According to PBEsol, L21 FeCo2Ga has a DOS within ~0.4 eV of E_F of 0.487 states/eV per atom, a near-E_F spin polarization of -9.28 % and a maximum spin magnetic moment on a single atom of 2.764 Bohr magnetons. According to r²SCAN, the Ca2PtAu (110) surface (P4/mmm, tetragonal) (thickness t = 9.9 Å) has a surface energy γ of 0.8 J/m².